First-principles data

Formula	Case	Functional	Remark	Result
wurtzite Al0.67Sc0.33N doped with 12.5% B on the cation sites	stress-free, one quasi-random Al26Sc16B6N48 cell	LDA	the same calculation in r2SCAN+rVV10 missed its lab check	electromechanical coupling kt² 24.3 %
amorphous InGaZnO4	In atom (bonded to 5 O; to 6 O without the defect; 2.38 Å from the defect) at an O vacancy (charge 0; the missing O was bonded to 1 In, 1 Ga and 2 Zn; nearest metals Ga at 1.7 Å, Zn at 1.8 Å, Zn at 2.3 Å, In at 2.4 Å and Zn at 3.2 Å)	r²SCAN	not checked against measurements; a learned potential made the glass; with the core hole its sign may differ	initial-state In 1s binding-energy shift (relative to its element's mean in the defect-free film) -0.10 eV; initial-state In 1s binding-energy shift (relative to the same atom without the defect) -0.04 eV